First-principles data

Task: estimate the LDA on r2SCAN+rVV10 geometries result for a freestanding (101)-oriented tetragonal ZrO2 (P42/nmc) thin film with a thickness of 6 cation layers (planes indexed in a 3.6 Å × 3.6 Å × 5.2 Å cell, no surface passivation, 2 substitutional Dy (Zr site, top cation layer) and 1 vacant O site per 45 Å² cell) (remark: not checked against measurements).
Answer: doping energy per Dy atom, bixbyite Dy2O3 source and m-ZrO2 sink -0.641 eV per Dy and dopant-induced shift in the vacuum-level step ΔE_vac (dopant side minus far side) -0.46 eV

Q: What does one-shot HSE06 on r2SCAN+rVV10 orbitals and geometries give for an unsupported 6-cation-layer Hf0.5Zr0.5O2 (-111) slab cleaved from the monoclinic P21/c phase (Hf/Zr alternating plane by plane, clean surfaces, 2 substitutional Dy at Hf sites with 1 O vacancy in a 44 Å² lateral cell, dopants in the surface cation layer) (remark: not checked against measurements)?
A: The doping energy per Dy atom, bixbyite Dy2O3 source and m-HfO2 sink is -0.335 eV per Dy.